First-principles data

formula & space group & system & functional & cell volume per atom [Å³ per atom] \\
\hline
titanium aluminum carbide Ti$_2$AlC & #166 & -0.5% biaxial strain in the (11-20) plane & PET-OMat-S (machine-learned potential) & 13.9 \\
CsLiTeBr$_5$Cl & #1 & - & DFT-LDA & 34.3 \\
CdGa$_2$GeAs$_4$ & #121 & - & DFT (PBEsol) & 23.8 \\
Ag2 Hg1 Sn1 Te4 & I$\bar{4}$2m, no. 121 & - & PET-OMAD-S (machine-learned potential) & 33.0 \\
intermetallic MoPd$_3$ & #194 & - & rMS-RPBEl & 14.8 \\
aluminum niobium oxide AlNbO$_4$ & #65 & +1% biaxial strain in the (100) plane & DFT (PBEsol) & 10.5 \\
barium aluminum oxide Ba$_3$AlO & #221 & - & LAK & 33.7 \\
intermetallic MnCoNi$_4$ & #25 & at 5 GPa & DFT (PBEsol) & 10.3 \\